DFT-LDA predicts that orthorhombic PtSiTa [Pnma] has an E_form of -0.77 eV per atom.

r2SCAN meta-GGA gives In substituting for Ge in SrCu2GeSe4 [Ama2] (25% In) a unit-cell edge length a of 10.75 angstrom, a b lattice parameter of 10.89 angstrom, a cell length c of 6.625 angstrom, an average distance from the impurity site to the 4 nearest atoms of 2.570 angstrom and a relative change in mean atomic volume of 1.455 %.